Simulation summary

[rSCAN] BaBrI2K (P4/mmm), under 1.5 GPa pressure (remark: doubtful: it includes the strain energy of another functional's geometry): enthalpy relative to the Pmmm phase = 41.17 meV/atom